Calculations on a recoiling P atom in GaP in F-43m (E_PKA = 15.7 eV, one run, T = 0 K, 144 atoms, CN = 4 (Ga), initial velocity along [1 0.08 0.09], 55° off the PKA→bonded neighbor vector, impact parameter b = 1.4 Å to Ga 4.3 Å ahead) with r2SCAN molecular dynamics yield an excess potential energy over the defect-free crystal at t = 3.43 fs of 0.72 eV, an excess potential energy over the defect-free crystal at t = 5.78 fs of 1.87 eV, an excess potential energy over the defect-free crystal at t = 8.23 fs of 3.30 eV, an excess potential energy over the defect-free crystal at t = 12.21 fs of 5.33 eV, an excess potential energy over the defect-free crystal at t = 18.13 fs of 6.70 eV and an excess potential energy over the defect-free crystal at t = 26.27 fs of 7.31 eV.

With PBEsol on r2SCAN geometries, we obtain for a recoiling Sb atom in Sb2Te3 (tetradymite structure, primary knock-on atom coordinated by 6 Te, 140-atom simulation cell at 0 K with the r2SCAN+rVV10 lattice, Miller-Bravais recoil direction [-1 0.39 0.61 0.14], 19° from the nearest bond direction, straight-line path passing 1.0 Å from the Te atom 2.8 Å ahead, single 20.6 eV recoil event) (remark: not checked against measurements) an excess potential energy ΔE_pot over the pristine lattice at the trajectory's highest-energy snapshot of 13.04 eV.

Calculations on a recoiling Ga atom in GaN in P6_3mc (wurtzite, coordinated by 4 N, 192-atom supercell at 0 K, recoil direction about 3° from [0001] and 3° from the direction to a bonded neighbor, impact parameter 0.1 Å with the N atom 1.9 Å ahead, single trajectory at a recoil energy of 42.8 eV) with r2SCAN molecular dynamics yield an excess potential energy over the defect-free crystal at t = 58.2 fs of 27.51 eV, an excess potential energy over the defect-free crystal at t = 86.02 fs of 31.00 eV, an excess potential energy over the defect-free crystal at t = 129.56 fs of 29.47 eV, an excess potential energy over the defect-free crystal at t = 195.35 fs of 20.94 eV, an excess potential energy over the defect-free crystal at t = 290.55 fs of 22.28 eV and an excess potential energy over the defect-free crystal at t = 434.49 fs of 17.86 eV.

Calculations on a recoiling N atom in BN in F-43m (bonded to 4 B, 184-atom cell at 0 K, kicked along [-0.2 -1 -0.57], 29° from pointing at a bonded neighbour, on a line that passes 0.8 Å from the B atom 1.4 Å ahead, one trajectory after a recoil of 35.7 eV) with r2SCAN molecular dynamics yield an excess potential energy over the defect-free crystal at t = 26.31 fs of 29.43 eV, an excess potential energy over the defect-free crystal at t = 39.61 fs of 25.48 eV, an excess potential energy over the defect-free crystal at t = 59.68 fs of 23.67 eV, an excess potential energy over the defect-free crystal at t = 88.36 fs of 22.73 eV and an excess potential energy over the defect-free crystal at t = 130.5 fs of 22.30 eV.

With r2SCAN molecular dynamics, we obtain for a recoiling Hf atom in HfO2 (monoclinic baddeleyite structure, axes a < b < c, β = 99°, bonded to 7 O, 192-atom cell at 0 K, kicked along [-1 0.71 -0.52], 22° from pointing at a bonded neighbour, on a line that passes 0.8 Å from the O atom 4.9 Å ahead, one trajectory after a recoil of 32.6 eV) an excess potential energy over the defect-free crystal at t = 92.64 fs of 21.65 eV, an excess potential energy over the defect-free crystal at t = 139.06 fs of 23.80 eV, an excess potential energy over the defect-free crystal at t = 205.8 fs of 22.14 eV, an excess potential energy over the defect-free crystal at t = 310.79 fs of 18.00 eV, an excess potential energy over the defect-free crystal at t = 464.54 fs of 13.35 eV and an excess potential energy over the defect-free crystal at t = 697.03 fs of 11.38 eV.

With r2SCAN molecular dynamics, we obtain for a recoiling O atom in InGaZnO4 (layered, Ga/Zn-ordered, axes b < a < c, PKA bonded to 2 Ga and 2 Zn, 182-atom supercell, 0 K, recoil along [-0.03 -1 -0.16], 44° from the closest bond direction, impact parameter 0.7 Å to the Ga atom 3.9 Å ahead, single trajectory, recoil energy 17.2 eV) (remark: may be off, as a trajectory didn't conserve energy well; may depend on the k-points and the cell's size) an excess potential energy over the defect-free crystal at t = 28.67 fs of 11.08 eV, an excess potential energy over the defect-free crystal at t = 43.31 fs of 12.22 eV, an excess potential energy over the defect-free crystal at t = 64.56 fs of 11.05 eV, an excess potential energy over the defect-free crystal at t = 94.89 fs of 12.58 eV, an excess potential energy over the defect-free crystal at t = 138.84 fs of 12.28 eV and an excess potential energy over the defect-free crystal at t = 209.36 fs of 10.97 eV.

Calculations on a recoiling Sb atom in AlSb in F-43m (bonded to 4 Al, 144-atom cell at 0 K, kicked along [0.17 -1 0.01], 48° from pointing at a bonded neighbour, on a line that passes 1.8 Å from the Al atom 4.8 Å ahead, one trajectory after a recoil of 14.3 eV) with r2SCAN molecular dynamics yield an excess potential energy over the defect-free crystal at t = 75.89 fs of 7.92 eV, an excess potential energy over the defect-free crystal at t = 117.34 fs of 10.38 eV, an excess potential energy over the defect-free crystal at t = 170.91 fs of 11.18 eV, an excess potential energy over the defect-free crystal at t = 258.56 fs of 10.68 eV, an excess potential energy over the defect-free crystal at t = 385.18 fs of 10.38 eV and an excess potential energy over the defect-free crystal at t = 574.35 fs of 10.35 eV.